formula & symmetry & functional & calculated direct gap E$_{g}$^dir [eV] \\
\hline
tetragonal strontium perrhenate & No. 87 & HSE & 5.78 \\